Computed values

bare W(110), reaction [C5H14NSi]* + Mo(NtBu)2(NMe2)2 → NMe2* + [C5H14NSi]Mo(NtBu)2(NMe2)* (Mo(NtBu)2(NMe2)2 = bis(tert-butylimido)bis(dimethylamido)molybdenum) at a full inhibitor layer of (dimethylamino)trimethylsilane (bound by SiMe3(NMe2) → SiC5H14N* + ½ H2; 2.0 per nm²), 1.48 nm² cell | r2SCAN+rVV10 | transition-state Bader charge of the reacting W atom 0.26 e | transition-state Bader charge of the reacting Mo atom 2.04 e